Computed values

At the PBEsol ΔSCF on r2SCAN+rVV10 geometries level, a C atom (bonded to F, and to 3 Si of the surface) of intact adsorbed CF on clean Si-Co-Si trilayer-terminated CoSi2(111) (adsorption density 0.91 nm⁻²) (remark: not checked against measurements; at best metastable, as a reacted form is lower; a bond of the surface opens) shows a core-level C 1s binding-energy shift (relative to C bonded to 4 H in gaseous CH4, after adding the adsorbate-free surface's work function) of -0.78 eV.

According to rev-vdW-DF2, the reaction RhCl(CO)2* + Al* → Rh(CO)2* + AlCl* on Rh(211) (remark: a lower path, on which other bonds change too, may exist) has a Rh-Cl distance in the transition state (breaking bond) of 3.15 Å, a Cl-Al distance in the transition state (forming bond) of 2.96 Å, a magnitude of the transition state's imaginary frequency (rigid slab) of 91 cm-1, a net Bader charge on the adsorbate in the transition state of 0.84 e and a zero-point correction to the forward barrier of 0.01 eV.

According to r2SCAN+rVV10, single tungsten atom on free-standing graphene with a divacancy whose 4 rim atoms alternate N, O, N, ... (at its most stable site) (remark: a lower state that displaces an atom of the sheet isn't counted) has a shortest W-N distance of 2.05 Å.

At the hybrid DFT (HSE06) level, a Mg-on-In substitution in cubic indium oxide (charge +1, spin 1, on the In site with 6 O at a mean 2.19 Å, about C1 symmetry, nucleus: O with 1 Mg at 2.06 Å and 2 In at 2.26 to 2.28 Å, 3.08 Å from the atom with the most spin) (remark: a lower, rearranged state exists) shows a principal ¹⁷O hyperfine value (smallest in size) of 26.2 MHz, a principal ¹⁷O hyperfine value (middle in size) of 28.0 MHz, a principal ¹⁷O hyperfine value (largest in size) of -130 MHz and a core-polarization part of the isotropic ¹⁷O hyperfine coupling of 45.8 MHz.

At the scalar-relativistic Hartree-Fock level, an isolated pair of neutral As and Pb atoms (lowest electronic state found, relative to the separate atoms) (remark: not checked against measurements; lacks spin-orbit coupling, which matters here) shows an interaction energy (1.8 Å apart) of 7.230 eV, an interaction energy (2 Å apart) of 2.646 eV and an interaction energy (2.2 Å apart) of 0.686 eV.

At the r2SCAN+rVV10 level, a slab model of the orthorhombic Pca21 ZrO2 (101) surface (free-standing, 8 cation layers) (1×2 slab, polar c axis, OH⁻ and H⁺ adsorbed on the positive and negative faces respectively, 3 of each per 74 Å² cell) (remark: not checked against measurements; sensitive to the arrangement of H; the k-mesh can miss a band edge) shows an ionisation energy (polarization's positive face) of 6.25 eV, an ionisation energy (polarization's negative face) of 5.33 eV, an electron affinity (polarization's positive face) of 2.70 eV, an electron affinity (polarization's negative face) of 1.78 eV and a calculated band gap (counting any surface states) of 3.55 eV.

At the RPBE ΔSCF on r2SCAN+rVV10 geometries level, a surface Si atom (bonded to 4 Ni and Si, and to O of the adsorbate; level with the adsorbate-free surface's top heavy atom) beside intact adsorbed H2O2 on bare NiSi(010), in the setting Pnma, whose b is the shortest axis (coverage 0.89 per nm²) (remark: its lab check passed, but had no case like this; the thin slab distorts; the surface is metastable, as it has a lower form; at best metastable, as a reacted form is lower) shows a core-level Si 2p3/2 binding energy (from the Fermi level, calibrated to one measured line) of 100.04 eV and a core-level Si 2p3/2 binding-energy shift (relative to the substrate's own line) of 0.36 eV.

At the vdW-DF2 level, atomic F adsorbed on bare cubic TaN(100), distorted (0.65/nm² coverage) (remark: the same calculation in r2SCAN+rVV10 missed its lab check; distant slab atoms move, so it may depend on the cell's size; the thin slab distorts; the surface is metastable, as it has a lower form) shows an adsorption energy (negative if bound) of -5.78 eV and an adsorption energy (against half a free F2 molecule) of -4.87 eV.

According to transition-state theory on r2SCAN+rVV10, the reaction HfCp(NMe2)3 → C11H22HfN3* + H* (by C-H scission; HfCp(NMe2)3 = (cyclopentadienyl)tris(dimethylamido)hafnium) at a full inhibitor layer of pyridine (bound by pyridine → C5H4N* + ½ H2; 4.7 per nm²), less one molecule per cell, on bare W(110) (1.48 nm² cell, gas at 10 Pa) (remark: not checked against measurements; the inhibitors move aside, over an unknown barrier; with estimated vibrations) has a Arrhenius activation energy of the reaction from the adsorbed state (250 °C) of 1.18 eV, a log10 of the prefactor of the reaction from the adsorbed state in s⁻¹ (250 °C) of 8.2, a log10 of the rate constant of the reaction from the adsorbed state in s⁻¹ (250 °C) of -3.1 and a log10 of the reaction probability per collision (250 °C) of -12.4.

According to HISS, an O2 molecule at an interstitial site in amorphous InGaZnO with an In:Ga:Zn ratio of 1:2:1 (remark: a learned potential made the glass; not checked against measurements, and a related check on crystals missed) has a standard deviation over sites beside voids of the effective correlation energy U of 0.39 eV.

According to transition-state theory on HSE06-D3(BJ)//r2SCAN+rVV10, the etch step Br2(g) → Br (held as an anion, near the surface but with no covalent bond to it) + Br (on its neighbour Si and the site's own Si), with the surface's Si-Si (the named bond) parted (the first reaction of Br2 near the Si-Si back bond of (*Si)2SiBr2; once the site has reacted with 1 Br2) on Si(100)-(2×1), with one Br on each dimer atom (1.18 nm² cell) (remark: r2SCAN+rVV10 missed its lab check on barriers; another bond may react more easily; includes the strain of a crowded layer; one ligand starts as a bridge to another atom) has a log10 of the rate of crossing the barrier in s⁻¹ (from the gas at 1 Torr, per free site, 25 °C) of -19.7, a log10 of the rate of crossing the barrier in s⁻¹ (from the gas at 1 Torr, per free site, 250 °C) of -10.4, a log10 of the rate of crossing the barrier in s⁻¹ (from the gas at 1 Torr, per free site, 600 °C) of -5.3, a log10 of the rate constant of crossing the barrier in s⁻¹ (from the adsorbed state, 25 °C) of -14.8, a log10 of the rate constant of crossing the barrier in s⁻¹ (from the adsorbed state, 250 °C) of -3.3 and a log10 of the rate constant of crossing the barrier in s⁻¹ (from the adsorbed state, 600 °C) of 2.9.

According to transition-state theory on ωB97M-V//r2SCAN+rVV10, the reaction O-H* + Hf(OtBu)4 → O-Hf(OtBu)3* + tBuOH (Hf(OtBu)4 = tetrakis(tert-butoxo)hafnium) at a full inhibitor layer of acetylacetone (enol) (bound by Hacac + OH* → C5H7O2* + H2O; 3.3 per nm²) on amorphous HfO2 with 6.7 OH per nm² (1.19 nm² cell, gas at 10 Pa) (remark: not checked against measurements; crowded by its periodic images; from a constrained structure, not a true saddle; one patch of a glass that a learned potential made; with estimated vibrations) has a log10 of the rate constant of the reaction from the adsorbed state in s⁻¹ (250 °C) of -31.1.

At the B2GP-PLYP-D3(BJ)//ωB97X-D3(BJ) level, the gas-phase dissociative electron attachment e⁻ + BBr3(NCMe) → BBr2(NCMe)⁻ + Br (NCMe: acetonitrile) (remark: not checked against measurements) shows a thermochemical threshold energy at 0 K of 1.32 eV.

At the HSE06+D3(BJ) + transition-state theory with a kT/h prefactor level, an O dangling bond (backed by three Hf) near the interface of amorphous HfO2 on monolayer MoS2 (1.8 Å into the amorphous HfO2 from interface 1, total charge 0, reaction: O-H + H′2 → O-H′ + HH′) (remark: one path at one site in one model; not checked against measurements) shows a log10 of the zero-point-corrected forward rate per second (at 125 °C) of 1.1, a log10 of the zero-point-corrected forward rate per second (at 400 °C) of 6.2, a log10 of the zero-point-corrected reverse rate per second (at 125 °C) of 2.4 and a log10 of the zero-point-corrected reverse rate per second (at 400 °C) of 6.9.

At the PBE0-D3(BJ)//ωB97X-D3(BJ) level, the gas-phase ion-pair formation e⁻ + TiEt → Ti⁺ + C2H5⁻ + e⁻ (remark: not checked against measurements) shows a thermochemical threshold energy at 0 K of 9.01 eV.

At the rev-vdW-DF2 level, the reaction Co(PF3)* → Co* + PF3* on Co/Si-terminated CoSi(100) (remark: this method puts whole depositions too far uphill) shows a reaction energy (each species adsorbed separately) of 0.03 eV.

According to harmonic transition-state theory on RPBE//rev-vdW-DF2, the reaction Mo(CH3)Cp2Cl* + H* → MoCp2Cl* + CH4* on Mo(110) (remark: the barrier may be far too high, as the path may not begin at the reactant's lowest pose) has a log10 of the forward rate constant in s⁻¹ (200 °C, per site at unit coverages) of -11.3, a log10 of the forward rate constant in s⁻¹ (300 °C, per site at unit coverages) of -7.1, a log10 of the forward rate constant in s⁻¹ (400 °C, per site at unit coverages) of -4.1 and a log10 of the backward rate constant in s⁻¹ (300 °C, per site at unit coverages) of -9.7.

At the r2SCAN+rVV10 level, a surface Ni atom (bonded to H, 6 Al and 4 Ni, and to Si of the adsorbate; level with the adsorbate-free surface's top heavy atom) beside reacted SiH3Cl (split into SiH3 (on Ni) and Cl (on Al and Ni)) on bare NiAl (110) substrate (adsorption density 1.08 nm⁻²) (remark: other products may be lower) shows a bond length Ni-H of 1.59 Å, a shortest bond length Ni-Al of 2.50 Å, a longest bond length Ni-Al of 2.56 Å, a shortest bond length Ni-Ni of 2.74 Å, a longest bond length Ni-Ni of 2.91 Å and a bond length Ni-Si (to the adsorbate) of 2.38 Å.

According to r2SCAN ΔSCF on r2SCAN+rVV10 geometries, an O atom (in ClMoO2; bonded to Mo) of reacted MoO2Cl2 (split into ClMoO2 (on F, O and Zn) and Cl (on Zn)) on fluorinated wurtzite ZnO(10-10), with 11.9 F per nm² (adsorption density 0.75 nm⁻²) (remark: not checked against measurements; the surface is metastable, as it has a lower form; other products may be lower; less sure, as electrons probably drifted into a level that the hole pulls down) has a core-level O 1s binding-energy shift (relative to O bonded to Mo in gaseous MoO2Cl2) of -0.49 eV and a final-state (screening) part of the O 1s shift (relative to O bonded to Mo in gaseous MoO2Cl2) of -1.40 eV.

At the hybrid DFT (HSE06) level, the arsenic dangling bond with two Ga back-bond neighbors near the interface between Al2O3 and As-terminated GaAs(001) (0.7 Å into the GaAs from interface 1, the upper As-terminated (001) face of GaAs against Al2O3, total charge 0, reaction: among the atoms of As• + H2O, a step that breaks O-H and forms As-H and Al-O) (remark: one path at one site in one model; a more direct path may be much lower; the reactants have a lower arrangement; not checked against measurements) shows a forward barrier of 0.46 eV.

According to DFT (PBEsol), Mg-substituted Pbca Hf0.5Zr0.5O2 (antipolar orthorhombic), Mg/(all cations) = 3.12%, compensating O vacancy site fraction = 1.56% (in-plane cell vectors of the polar phase's (001) plane scaled by -2% biaxial strain, own orientation of lowest energy, one special quasi-random Zr16Hf15MgO63 cell) (remark: not checked against measurements) has a calculated band gap (counting any defect levels) of 3.84 eV.

According to a collision-limit estimate on r2SCAN-D4//PBE0-D3(BJ), the gas-phase reaction TiCl3(NEt2) → TiCl3 + NEt2 (remark: not checked against measurements) has a log10 of an upper bound on the high-pressure rate constant in s⁻¹ (200 °C) of -14.5, a log10 of an upper bound on the high-pressure rate constant in s⁻¹ (300 °C) of -8.7 and a log10 of an upper bound on the high-pressure rate constant in s⁻¹ (400 °C) of -4.5.

At the RPBE level, Zn grain boundary diffusion along the Σ9 (221)[1-10] symmetric tilt boundary in fcc Cu (remark: the same calculation in r2SCAN missed its lab check) shows a segregation energy from its most stable site in bulk Cu (negative if bound) of -0.05 eV.

According to PBE0-D3(BJ)//ωB97X-D3(BJ), the gas-phase dissociative electron attachment e⁻ + TaF5(thf) → TaF5⁻ + THF (thf: tetrahydrofuran) (remark: not checked against measurements) has a thermochemical threshold energy at 0 K of 0.10 eV.

According to transition-state theory on r2SCAN+rVV10, the reaction HfCp(NMe2)3 → C11H22HfN3* + H* (by C-H scission; HfCp(NMe2)3 = (cyclopentadienyl)tris(dimethylamido)hafnium) at a full inhibitor layer of ethanol (bound by EtOH → C2H5O* + ½ H2; 5.7 per nm²), less one molecule per cell, on clean ruthenium (0001) surface (surface cell area 1.57 nm², p = 10 Pa) (remark: not checked against measurements; an unconfirmed saddle; the inhibitors move aside, over an unknown barrier; with estimated vibrations) has a log10 of the prefactor of the reaction from the adsorbed state in s⁻¹ (250 °C) of 8.4 and a log10 of the rate constant of the reaction from the adsorbed state in s⁻¹ (250 °C) of 1.7.

At the LAK level, L12 HfIr3 (relaxed using the r2SCAN functional) shows a mean Fermi velocity of 6.22 ×10⁵ m/s.

According to scalar-relativistic ωB97M-V, an isolated neutral Ge–Pb atom pair (most stable electronic state found, E = 0 for the dissociated atoms) (remark: not checked against measurements) has an interaction energy (0.35 Å apart) of 9061.0 eV, an interaction energy (0.4 Å apart) of 6252.9 eV, an interaction energy (0.45 Å apart) of 4425.4 eV, an interaction energy (0.5 Å apart) of 3159.8 eV, an interaction energy (0.6 Å apart) of 1676.3 eV and an interaction energy (0.7 Å apart) of 960.1 eV.

At the a collision-limit estimate on ωB97M-V//PBE0-D3(BJ) level, the gas-phase reaction CrBr3 → CrBr2 + Br (remark: not checked against measurements) shows a log10 of an upper bound on the high-pressure rate constant in s⁻¹ (200 °C) of -5.2, a log10 of an upper bound on the high-pressure rate constant in s⁻¹ (300 °C) of -1.3 and a log10 of an upper bound on the high-pressure rate constant in s⁻¹ (400 °C) of 1.4.

According to PBE0-D3(BJ), the gas-phase reaction Zr(NMe2)3(StBu) → Zr(NMe2)3(SH) + Me2C=CH2 (remark: not checked against measurements) has a reaction enthalpy at 298 K of 72.1 kJ/mol and a reaction entropy at 298 K and 1 bar of 199 J/(mol K).

According to r2SCAN+rVV10, Si-doped, O-deficient polar orthorhombic Pca2_1 Hf0.5Zr0.5O2 with Si on 3.12% of cation sites and uncompensated vacancies on 1.56% of O sites (zero stress, single Zr16Hf15SiO63 SQS cell, homogeneous polarization switching with polar and spacer layers interchanged) (remark: the band's highest image may be no saddle) has a volume per cation site (at the transition state) of 35.83 Å³ and a calculated band gap (at the transition state) of 1.76 eV.

According to ωB97M-V//ωB97X-D3(BJ), the gas-phase dissociation AlMe2(OiPr)⁺ → AlMe2 + OiPr⁺ (rearranged) (remark: not checked against measurements) has a dissociation energy at 0 K of 1.74 eV.

At the DFT (r2SCAN) level, a C-on-Si antisite neighboring interstitial H in 4H-silicon carbide (space group P63mc, no. 186) (Si(h) site, total magnetization 0 μ_B (q = +1) and 1 μ_B (q = 0), metastable structure at q = +1) (remark: such barriers missed their lab check, and real ones can be far lower) shows a classical capture barrier from the configuration-coordinate curves (electron capture at charge +1) of 1.47 eV, a Marcus capture barrier (electron capture at charge +1) of 1.20 eV, a classical capture barrier from the configuration-coordinate curves (hole capture at charge 0) of 0.42 eV and a Marcus capture barrier (hole capture at charge 0) of 0.43 eV.